Calculated properties

compound, symmetry, case, method, remark, formation enthalpy [eV/atom]
Se1 Sn1 Te1, -, freestanding sheet, SevenNet-0 (machine-learned potential), -, -0.18
As1 Au1 Cu2 Se4, P-42m, -, PW91, -, 0.04
Pd1 Pt1 Si1, F-43m, -, GGA-PBE, -, -0.68
ZrNb7, P2/m, -, SevenNet-0 (machine-learned potential), -, 0.05
Fe2 In4 Lu5, Pbam, -, GGA-PBE, -, -0.30
LiAgCl2, R-3m, -, GGA-PBEsol, -, -1.09
C1 N2 Nb1 Ta2, Pm, -, GGA-PBEsol, -, -0.99
Nb2 O6 W1, P4_2/mnm, -, LAK, doubtful: it includes the strain energy of another functional's geometry, -2.55